| Compound | Symmetry | Theory | Remark | Result |
|---|---|---|---|---|
| Be₄Co₃S₇ | C2, No. 5 | r²SCAN | - | largest atomic moment 2.28 μB; magnetisation 0.00 T; lead of parallel spins over the best other order -107 meV per magnetic atom |
| Mg2NiCo2Se5 | P-4m2 | r²SCAN | - | largest atomic moment 2.50 μB; magnetisation 0.40 T |
| Ca2Mg3FeAs4 | P3m1 | r²SCAN | - | largest atomic moment 3.26 μB; magnetisation 0.00 T; lead of parallel spins over the best other order -111.8 meV per magnetic atom |
| Ba2YMn3O8 | P4/mmm | r²SCAN | the magnetic order is undecided | largest atomic moment 3.47 μB; magnetisation 0.00 T; size of the spin polarisation at Fermi level 0.0 %; lead of parallel spins over the best other order -23 meV per magnetic atom |
| CaMgMn₂Si₂ | P4mm, No. 99 | r²SCAN | - | largest atomic moment 3.53 μB; magnetisation 0.00 T; size of the spin polarisation at Fermi level 0.0 %; lead of parallel spins over the best other order -199 meV per magnetic atom |
| Ni₇O₈ | Fm3̄m, No. 225 | r²SCAN | - | largest atomic moment 1.57 μB; magnetisation 0.00 T; lead of parallel spins over the best other order -168.1 meV per magnetic atom |
| LaCoMnO6 | P312 | r²SCAN | the magnetic order is undecided | largest atomic moment 2.28 μB; magnetisation 0.11 T; lead of parallel spins over the best other order -187.8 meV per magnetic atom |
| YMnSi | P4/nmm | r²SCAN | - | largest atomic moment 3.59 μB; magnetisation 0.00 T; size of the spin polarisation at Fermi level 0.0 %; lead of parallel spins over the best other order -164 meV per magnetic atom |
| hexagonal MnNiGa | P63/mmc | r²SCAN | - | largest atomic moment 3.76 μB; magnetisation 1.19 T; size of the spin polarisation at Fermi level 3 %; lead of parallel spins over the best other order 32 meV per magnetic atom |
| Heusler Co₂MnSb | Fm3̄m, No. 225 | r²SCAN | - | largest atomic moment 3.60 μB; magnetisation 1.31 T; size of the spin polarisation at Fermi level 100 %; lead of parallel spins over the best other order 210 meV per magnetic atom |
| MnNiZn | I4mm | r²SCAN | - | largest atomic moment 3.73 μB; magnetisation 1.32 T; size of the spin polarisation at Fermi level 30 %; lead of parallel spins over the best other order 41 meV per magnetic atom |
| Mn₂OCl₄ | I4₁/amd, No. 141 | r2SCAN+U | - | largest atomic moment 3.12 μB; magnetisation 0.00 T; size of the spin polarisation at Fermi level 0.0 %; lead of parallel spins over the best other order -25 meV per magnetic atom |